Computed values

r2SCAN gives K2Na3Au5H15 (space group I4/mmm) a formation enthalpy of -0.18 eV atom⁻¹.
r2SCAN predicts that LaRe6Ge2 (space group P4/mmm) has an atomic volume of 17.0 Å³/atom.
HSE06 gives Q-phase sodium niobium oxide a calculated minimum direct band gap of 3.83 eV. Experimentally, it has an optical gap of 3.52 eV (orthorhombic, powder, diffuse reflectance Tauc plot).
r2SCAN+rVV10, from the Fermi surface predicts that Zr5Sb4 (space group P63/mcm) has a mean plasma energy ħω_p of 3.08 eV.
r2SCAN+rVV10, for the best-conducting or the mean polarisation predicts that CuCdSb (space group F-43m) has a ħω_p of the lowest plasmon (most conductive polarisation or polarisation average) of 11.97 eV.
DD-r2SCANH with spin-orbit coupling predicts that LiBiO2 (space group Pccm) has a calculated E_gap of 3.67 eV.
r2SCAN+rVV10, averaged at 300 K predicts that CaIn2Te4 (space group Cccm) has a mean hole effective mass m_h* of 0.55 m_0.
r2SCAN gives Pb2GaNbO6 (space group Amm2) an electron DOS mass of 4.32 m_0, a m*_e along the lightest axis of 0.77 m_0, a CB to CB+1 separation ΔE at the CBM k-point of 0.55 eV, a hole density-of-states effective mass of 0.76 m_0, a minimum eigenvalue of the hole effective-mass tensor of 0.35 m_0 and a hole effective mass in the heaviest direction of 1.24 m_0.